Calculated properties

We ran r2SCAN+D3(BJ) on a neutral Se-on-S antisite in HfSSe [P2₁/m] (periodic cell with 24 atoms) and found that its mean outward relaxation of the nearest neighbours around the defect is 0.021 angstrom and its maximum displacement of a host atom from its unrelaxed position is 0.024 angstrom.
When a neutral vacancy on the Cu sublattice in CoCu₂Al [R3̄m] (periodic cell with 36 atoms) is calculated with DFT-PBEsol, the mean outward relaxation of the nearest neighbours around the defect is -0.025 angstrom and the maximum displacement of a host atom from its unrelaxed position is 0.045 angstrom.